DFT results

r²SCAN+D3 gives Hg₃Te₂Br₂ [I2₁3] a net moment of 0.00 μB/atom.